Calculated properties

Sr<sub>2</sub>Ag<sub>6</sub>In (space group P-3m1) / DFT-r2SCAN / formation energy from the elements -0.2 eV per atom